When subsurface interstitial O under the Ni-terminated δ-Ni2Si(100) surface (axes b < a < c, the most weakly bound atom of an adsorbed layer of 9.6 O atoms/nm² (5 per cell), with the others left on the surface, most stable site 2.15 to 4.3 Å deep) is calculated with BEEF-vdW on rescaled rev-vdW-DF2 geometries (remark: the same calculation in rev-vdW-DF2 missed its lab check on pure metals; reference state: metastable, as a structure with another adatom moved lies lower), the energy relative to adsorbed O is 1.83 eV.
We ran transition-state theory with Eckart tunneling on ωB97M-V//ωB97X-D3(BJ) on the gas-phase abstraction Ni(tmeda)Cl2 + CH3 → Ni(CH3N(CH3)CH2CHN(CH3)CH3)Cl2 + CH4 (tmeda: tetramethylethylenediamine) (remark: not checked against measurements; spin-contaminated) and found that its base-10 logarithm of the high-pressure-limit probability of reaction per collision at 100 °C is -9.5, its base-10 logarithm of the high-pressure-limit probability of reaction per collision at 200 °C is -8.6, its base-10 logarithm of the high-pressure-limit probability of reaction per collision at 300 °C is -7.9 and its base-10 logarithm of the high-pressure-limit probability of reaction per collision at 400 °C is -7.4.
We ran r²SCAN+rVV10 on the band of the O-H stretch of hydrogen-bonded OH bonded to two Ga (the highest in wavenumber of 4 such; 2 modes per cell) on hydroxylated β-Ga2O3(010), with 5.8 terminal OH and 5.8 bridging OH per nm² (1.4 nm² cell) (remark: such values missed their lab check in r2SCAN+rVV10; noisy force constants) and found that its intensity-weighted band centre (harmonic) is 3519 cm-1 and its harmonic wavenumber with deuterium substituted for hydrogen is 2563 cm-1.
When diffusive transport of O in a bulk bcc Mo matrix is calculated with r2SCAN (remark: this method missed its lab check; the saddle lies below the minimum in this method, so it's no true barrier), the migration barrier of the interstitial O is -0.02 eV.
We ran scalar-relativistic r²SCAN on an isolated pair of neutral F and Au atoms (lowest electronic state found, head-on collision, by centre-of-mass energy) (remark: not checked against measurements) and found that its apsis of the collision at 1 eV is 1.501 angstrom, its apsis of the collision at 3 eV is 1.445 angstrom, its apsis of the collision at 10 eV is 1.324 angstrom, its apsis of the collision at 30 eV is 1.159 angstrom, its apsis of the collision at 100 eV is 0.935 angstrom and its apsis of the collision at 300 eV is 0.720 angstrom.
We ran r²SCAN on HSE06 geometries on interstitial Fe next to interstitial H in diamond cubic Si (space group Fd-3m) (charge +1, spin 1, about Cs symmetry, nucleus: Si with 1 H at 1.64 Å, 4 Si at 2.36 to 2.55 Å and 1 Fe at 2.44 Å, 2.44 Å from the atom with the most spin) and found that its integrated spin magnetization in the atom's Voronoi volume is -0.038 electrons.
We ran harmonic transition-state theory on rev-vdW-DF2 on the elementary step *SiCl<sub>2</sub>OC(CH<sub>3</sub>)(CHC(CH<sub>3</sub>)(O)) → *SiClOC(CH<sub>3</sub>)(CHC(CH<sub>3</sub>)(O)) + *Cl on the Si termination of IrSi(011) (cell axes b < a < c) (remark: this method missed its lab check on barriers) and found that its log10 of the forward rate constant in s⁻¹ at 200 °C is 11.4, its log10 of the forward rate constant in s⁻¹ at 300 °C is 11.6, its log10 of the forward rate constant in s⁻¹ at 400 °C is 11.8 and its lg(k<sub>rev</sub>/s⁻¹) at 300 °C, site-normalised, unit coverages is 2.5.
We ran PBEsol with spin–orbit coupling + Boltzmann transport on fluorite-structured PtAl<sub>2</sub>(110) with one carbon adatom in each surface cell (148 Å² surface cell) (remark: the same calculation in r2SCAN missed its lab check on pure metals) and found that its diffuse scattering fraction 1 - p (0 for specular scattering) is 0.645, its surface-scattering contribution to the resistivity–thickness product per surface, thick-film limit, averaged over current directions is 9.96 μΩ cm nm, its excess resistivity × film thickness per surface, thick-film limit, for current flow along [1-10] is 10.13 μΩ cm nm, its excess resistivity × film thickness per surface, thick-film limit, for current flow along [001] is 9.78 μΩ cm nm, its diffuse surface scattering cross section per defect is 44.7 Å² and its increase in ρt over the clean surface, normalized to 1 defect per nm² is 6.90 μΩ cm nm.
When the wet-etch step in which HF in water breaks the Ge-O bond of the GeO<sub>2</sub> cluster model Ge(OH)<sub>3</sub>-OGeH<sub>3</sub> (3 further explicit waters, etchant at 1 mol/L, associative path) is calculated with r²SCAN-D4/SMD//B3LYP-D4 (remark: this method missed its lab check; in ωB97M-V/SMD it lies below a neighboring minimum, so is no barrier from that side), the ΔG of TS2 vs. separated reactants (H transfer, 25 °C) is 2.8 kJ mol⁻¹.
We ran ωB97X-D3(BJ) on gaseous TeH(OEt) (name: ethoxohydridotellurium) and found that its Hirshfeld charge on Te is 0.17 e, its q<sub>Hirshfeld</sub>(terminal H on central Te) is 0.00 e and its ethoxide ligand charge (Hirshfeld) is -0.17 e.
We ran ωB97M-V//ωB97X-D3(BJ) on the gas-phase reaction Ru(C2H5)Cp(CO)2 + SiH(OSiH3)3 → RuHCp(CO)2 + Si(OSiH3)3(CH2CH3) (second reactant: a molecular model of a hydride; surface modeled: silica) (remark: not checked against measurements) and found that its heat of reaction ΔH at 298 K is -82.6 kJ mol⁻¹, its reaction Gibbs free energy (T = 100 °C, p = 1 bar) is -86.7 kJ mol⁻¹, its reaction Gibbs free energy (T = 200 °C, p = 1 bar) is -87.7 kJ mol⁻¹, its reaction Gibbs free energy (T = 300 °C, p = 1 bar) is -88.7 kJ mol⁻¹ and its reaction Gibbs free energy (T = 400 °C, p = 1 bar) is -89.7 kJ mol⁻¹.
We ran PBEsol ΔSCF on r²SCAN geometries on a Hf atom (bonded to 7 O at 2.08 to 2.83 Å; 2.3 Å from the defect's centre; 3.0 Å into the amorphous HfO2 from the electrode's outer plane) at an O vacancy (4.3 Å into the amorphous HfO2 from the electrode's outer plane) in a stack of amorphous HfO2 between TiN(001) electrodes (remark: atoms' shifts narrowly missed their lab check; one small model of the interface; the stack has a lower, rebuilt form; a final state screened by an electron from the metal, up to 1 eV under the poorly screened one; the oxide's binding energies are probably too high) and found that its ΔBE (Hf 4f, Fermi-referenced solid minus vacuum-referenced HfF<sub>4</sub> gas) is -8.17 eV.
We ran r²SCAN+rVV10 on monoclinic HfO<sub>2</sub>, space group P21/c, doped with samarium (6.25% of cation sites) and containing 1.56% compensating oxygen vacancies (stress-free, one quasi-random Hf30Sm2O63 cell) and found that its mean atomic charge of Sm from Bader analysis is 2.20 e, its mean atomic charge of Hf from Bader analysis is 2.72 e and its mean atomic charge of O from Bader analysis is -1.36 e.
When the reaction Rh(acac)(cod)(g) + 53/2 N2O(g) → Rh(s) + 13 CO2(g) + 7 H2(g) + 53/2 N2(g) + 5/2 H2O(g) (acac: acetylacetonate, cod: 1,5-cyclooctadiene) is calculated with r²SCAN+rVV10//rev-vdW-DF2 (remark: this method missed its lab check, putting depositions too far uphill), the electronic energy of reaction is -61.72 eV, the ΔG at 200 °C with each gas at 1 bar is -78.97 eV, the ΔG at 300 °C with each gas at 1 bar is -82.03 eV and the ΔG at 400 °C with each gas at 1 bar is -85.16 eV.
When MeOH adsorbed on fluorinated rutile SnO2(110), with 4.7 terminal F and 4.7 bridging F per nm² (coverage 0.78 per nm², intact) is calculated with r²SCAN+rVV10, the surface deformation energy is 0.87 eV, the E<sub>def</sub>(adsorbate) is 0.05 eV, the interaction energy of the deformed adsorbate and surface is -1.79 eV, the adsorption energy contribution from nonlocal vdW correlation is -0.23 eV, the change in zero-point vibrational energy on adsorption is 0.09 eV and the highest adsorbate harmonic frequency is 3434 cm-1.
When a substitutional Zr impurity at the Y site (ZrY) in rhombohedral yttrium oxyfluoride is calculated with r²SCAN with HSE06 band edges (remark: less sure for a partly filled d or f shell; the host's gap may be too narrow; this method missed its lab check), the (0/1+) charge transition level above the VBM is 5.52 eV and the donor ionization energy (0/1+) is 1.12 eV.
We ran PBEsol ΔSCF on r²SCAN+rVV10 geometries on an N atom (bonded to 3 O) of gaseous nitric acid (HNO3) (isolated molecule) and found that its N 1s XPS binding energy on the vacuum scale with single-line experimental calibration is 414.21 eV and its XPS chemical shift of N 1s vs. N bonded to 3 H in NH<sub>3</sub>(g) is 8.69 eV.
When the wet-etch step in which H<sub>2</sub>SO<sub>4</sub> in water breaks the W-O bond of the WO<sub>3</sub> cluster model WO<sub>2</sub>(OH)-OWO<sub>2</sub>OH (3 further explicit waters, etchant at 1 mol/L, its parts already together, a path on which the metal first binds the new group) is calculated with LC-ωPBE-D3(BJ)/SMD//B3LYP-D4 (remark: this method missed its lab check; includes the metal's uptake of water; the metal may hold too few waters; forms with a further bridge, which can be much lower, were left out), the Gibbs energy change ΔG for forming the prereaction complex from the separated reactants at 25 °C is -6.4 kJ mol⁻¹, the ΔG‡(TS1) vs. separated reactants (W–O formation, 25 °C) is 5.7 kJ mol⁻¹, the free energy of intermediate 1 (bond not yet cleaved, new ligand other than water bound to the metal) at 25 °C with respect to the separated reactants is -29.2 kJ mol⁻¹, the free energy of the second transition state (formation of the W–O bond) relative to the isolated reactants at 25 °C is -6.0 kJ mol⁻¹, the G(INT2) − G(separated reactants) at 25 °C (bond intact, new non-aqua ligand on the metal) is -15.9 kJ mol⁻¹ and the relative Gibbs energy of TS3 (W-O scission, 25 °C, separated reactants = 0) is 20.6 kJ mol⁻¹.
We ran ωB97M-V//ωB97X-D3(BJ) on gaseous Ru(C2H4)Cp(CO)2 and found that its 2S + 1 of the lowest-energy spin state is 2.
When a substitutional Ir impurity at the Si site (IrSi) in 4H-silicon carbide (space group P6<sub>3</sub>mc, hexagonal) (4H polytype, hexagonal (h) Si site, charge +1) is calculated with HSE06 (partly with r²SCAN force constants) + T-matrix (remark: not checked against measurements; the defect's scattering is probably a little low; a weak resonance can come from the cell's size; from a small supercell, whose images affect the defect strongly), the phonon-scattering resonance frequency f<sub>res</sub> is 3.4 THz.
When the elementary step (CH3)2NNH2* + O* → CH3N(CH2)NH2* + OH* on Ru(0001) is calculated with harmonic transition-state theory on rev-vdW-DF2 (remark: this method missed its lab check on barriers), the log10 of the forward rate constant in site⁻¹ s⁻¹ at 200 °C and unit coverages is -0.7, the log10 of the forward rate constant in site⁻¹ s⁻¹ at 300 °C and unit coverages is 1.6, the log10 of the forward rate constant in site⁻¹ s⁻¹ at 400 °C and unit coverages is 3.2 and the lg(k<sub>rev</sub>/s⁻¹) at 300 °C, site-normalised, unit coverages is 3.3.
We ran DD-PBE0 on HSE06 geometries on a Sn–F defect pair (Sn<sub>Ga</sub>–F<sub>i</sub>) in IGZO (space group P2/m, monoclinic) (Ga and Zn ordered in rows, charge +1, spin 1/2, about Cs symmetry, nucleus: O with 2 Ga at 1.81 to 2.01 Å, with the most spin) and found that its isotropic ¹⁷O hyperfine constant A<sub>iso</sub> is -34.5 MHz, its ¹⁷O axial hyperfine parameter b with A∥ = a + 2b is -88.0 MHz, its ¹⁷O quadrupolar coupling constant C<sub>Q</sub> is -7.96 MHz and its integrated spin magnetization in the atom's Voronoi volume is 0.535 electrons.
When the cleavage by aqueous HF of the Si–O bond in the PSG cluster model Si(OH)<sub>3</sub>-OPO(OH)<sub>2</sub> (3 further explicit waters, etchant at 1 mol/L, associative path) is calculated with ωB97M-V/C-PCM//B3LYP-D4 (remark: this method missed its lab check), the Gibbs free energy of activation ΔG‡ at 25 °C for the greatest climb from the reactants or any previously reached minimum is 36.3 kJ mol⁻¹ and the decadic logarithm of the Eyring–Polanyi rate per bond in s⁻¹ at 25 °C with etchant at 1 mol dm⁻³ is 6.4.
When tricarbonyl(2,3-dimethylbutadiene)ruthenium adsorbed on a full inhibitor layer of trimethoxy(propyl)silane (bound by Si(nPr)(OMe)3 + H* → SiC5H13O2* + CH4O; 2.8 per nm²) on a-SiO<sub>2</sub> (4.1 OH/nm²) (1.45 nm² cell) is calculated with transition-state theory on ωB97M-V//r²SCAN+rVV10 (remark: not checked against measurements; one patch of a glass that a learned potential made; the slab has a lower form; with estimated vibrations), the log10 of the rate coefficient for molecular desorption in s⁻¹ at 150 °C is 11.8.
When the reaction Ru(EtCp)2 → C14H17Ru* + H* (by C-H scission, and then H2O leaves to the gas, taking the surface's OH with it; Ru(EtCp)2 = bis(ethylcyclopentadienyl)ruthenium) on wurtzite CoO(0001) with 5.7 bridging OH per nm² (a model of cobalt's native oxide) (1.40 nm² cell) is calculated with HSE06-D3(BJ)//r²SCAN+rVV10 (remark: not checked against measurements; other bonds change too), the reaction energy from the separated reactants to the adsorbed products is -0.74 eV, the reaction energy from the separated reactants to the separated products is 0.72 eV and the desorption energy E<sub>des</sub> of the gas-phase product is 1.46 eV.
We ran scalar-relativistic r²SCAN on a free pair of neutral calcium and tin atoms (lowest electronic state found, spin-unrestricted) and found that its net number of unpaired spins at a separation of 0.7 Å is 4, its net number of unpaired spins at a separation of 0.8 Å is 4, its net number of unpaired spins at a separation of 0.9 Å is 4, its net number of unpaired spins at a separation of 1 Å is 2, its net number of unpaired spins at a separation of 1.1 Å is 2 and its net number of unpaired spins at a separation of 1.2 Å is 0.00.
When a substitutional Ge impurity at the La site (GeLa) in hexagonal lanthanum(III) oxide (space group P-3m1, trigonal) is calculated with DD-RSH-CAM (remark: r2SCAN misplaces the host's 4f levels; the host's gap may be too wide; this method missed its lab check), the (1-/1+) charge transition level above the VBM is 4.23 eV and the (1-/1+) charge transition level below the CBM is 2.05 eV.
When an O atom (bonded to 1 In, 1 Ga and 1 Zn at 1.81 to 2.12 Å) in amorphous InGaZnO_x (In/Ga/Zn molar ratio 5/1/3) (defect-free, quenched sample 3) is calculated with r²SCAN with semicore states (remark: such values missed their lab check; a learned potential made the glass), the ¹⁷O quadrupolar coupling constant C_Q is 5.29 MHz.
When (cyclopentadienyl)tris(dimethylamido)hafnium adsorbed on a full inhibitor layer of 2,2,6,6-tetramethyl-3,5-heptanedione (enol) (bound by Hthd → C11H19O2* + ½ H2; 1.3 per nm²) on bare W(110) (1.48 nm² cell) is calculated with rev-vdW-DF2//r²SCAN+rVV10 (remark: not checked against measurements), the energy change on adsorption of the intact molecule (negative if bound) is -0.60 eV.
We ran PBE0-D3(BJ)//ωB97X-D3(BJ) on gaseous Cu(nacnac)(PH3) (name: (N,N'-dimethyl-2,4-pentanediiminato)(phosphine)copper) (remark: not checked against measurements) and found that its first vertical ionization energy is 6.32 eV and its AIE is 6.22 eV.
When Ta(NH<sub>3</sub>)Cl<sub>4</sub>* → Ta(NH<sub>3</sub>)Cl<sub>3</sub>* + Cl* on the N-terminated ε-TaN(10-11) surface is calculated with harmonic transition-state theory on rev-vdW-DF2 (remark: this method missed its lab check on barriers; the saddle is mainly another motion than the bond's breaking), the log10 of the forward rate constant in s⁻¹ at 200 °C is 11.3, the log10 of the forward rate constant in s⁻¹ at 300 °C is 11.6, the log10 of the forward rate constant in s⁻¹ at 400 °C is 11.8 and the lg(k<sub>rev</sub>/s⁻¹) at 300 °C, site-normalised, unit coverages is 1.4.
We ran RPBE//rev-vdW-DF2 on CHNH<sub>2</sub>* dissociation to CNH<sub>2</sub>* + H* on the RhAl(110) surface exposing both Al and Rh (remark: not checked against measurements) and found that its ΔE<sub>r</sub> (each adsorbed species calculated separately) is -0.11 eV.